Computed values

Within DFT (r2SCAN), NiBe3 in P3m1 is found to have a total magnetic moment per atom of 0.0 Bohr magnetons per atom.